Calculated properties

r2SCAN+rVV10 with independent particles and G0W0's gap predicts that NaNbTe2 (P63/mmc) (remark: on G0W0's gap) has a maximum theoretical power conversion efficiency (PCE) of a solar absorber layer 500 nm thick of 19.4 % and an optical absorption coefficient α at 1064 nm of 0.00 per μm.